formula  case  theory  remark  partial charge of the attacked indium from Bader analysis [e]  Bader charge on the leaving O atom [e]
amorphous InGaZnO4  reaction In-O + NH3 → In-NH2 + H-O of one molecule with one In-O bond, at one 2.14 Å bond picked as typical, with the attacked In bonded to 6 O, and the leaving O to 1 Ga and 2 In at angles of 120° and 131° to the bond, before the molecule comes  r2SCAN+rVV10  a learned potential made the glass  1.94  -1.29